Computed values

| crystal | symmetry | case | method | result |
|---|---|---|---|---|
| ordered Zr0.5Ti0.5AsSe | C2/m, no. 12 | - | DFT (PBEsol) | volume per atom 19 A^3/atom |
| Zr3NbTi2Ge4 | Amm2, no. 38 | biaxially strained by -1.6% in the (100) plane | DFT (PBEsol) | reflectance at 589 nm 50.47 %; n at 589 nm 3.499; 589 nm extinction coefficient 2.831; n at 193 nm 2.158; 193 nm extinction coefficient 2.763 |
| ordered Sc2Se0.5S0.5Te2 | Pm, no. 6 | - | rev-vdW-DF2 | volume per atom 28 A^3/atom |
| C8H6N2O2Te4 | P-1, no. 2 | biaxially strained by +2% in the (010) plane | HSE06+D3(BJ) | computed minimum direct energy gap 0.217 eV; E_strained − E_unstrained 0.635 meV per atom; direction-averaged in-plane stress σ_ip (positive for tension) 0.187 GPa |